Calculated properties

| compound | space group | theory | remark | net moment [μB per atom] |
|---|---|---|---|---|
| β-Ti3Au | Pm-3n | DFT (r2SCAN) | - | 0.0 |
| SrZr(BO3)2 | R-3 | DFT (r2SCAN) | - | 0.0 |
| Ti4CO | Imma | DFT (r2SCAN) | the magnetic order is undecided | 0.1 |
| W2N3 | Cm | r2SCAN+rVV10 | - | 0.0 |
| Mg2HfO4 | C2/m | DFT (r2SCAN) | - | 0.0 |
| CuHg2AlS4 | I-4 | hybrid DFT (HSE06) | - | 0.0 |
| TiW7 | P4/mmm | r2SCAN+rVV10 | - | 0.0 |
| CaIrIn5 | P4/mmm | DFT (r2SCAN) | - | 0.0 |
| Eu2IrH4 | I4/mmm | DFT (r2SCAN) | - | 2.1 |
| Sm2O2Te | I4/mmm | HSE06+D3 | 4f moments left out | 0.0 |
| Ni4SiB | Pnma | DFT (r2SCAN) | - | 0.0 |
| PtAsS | Pbcn | HSE06+D3 | - | 0.0 |
| NiHf15O32 | P1 | DFT (r2SCAN) | - | 0.0 |
| Sm2SnI2 | R-3m | r2SCAN+rVV10 | 4f moments left out | 0.0 |
| As3TeSe2 | P-3m1 | rev-vdW-DF2 | - | 0.0 |
| Pt3CuZn4 | I4/mmm | DFT (r2SCAN) | - | 0.0 |
| CuSn3Ge8Te12 | Cm | r2SCAN+rVV10 | - | 0.0 |
| Ca23NiGe4O32 | Cmmm | hybrid DFT (HSE06) | the magnetic order is undecided | 0.0 |
| GdMg2Ir | Cmcm | r2SCAN+rVV10 | the magnetic order is undecided | 0.0 |
| MgHfSb | I4/mmm | DFT (r2SCAN) | - | 0.0 |
| RbDyMgSe3 | Cmcm | DFT (r2SCAN) | 4f moments left out | 0.0 |
| SrWN3 | C2/c | r2SCAN+rVV10 | - | 0.0 |
| Ca7MgGe16O40 | Cm | r2SCANh | - | 0.0 |
| La3NiZn3 | Imm2 | DFT (r2SCAN) | - | 0.0 |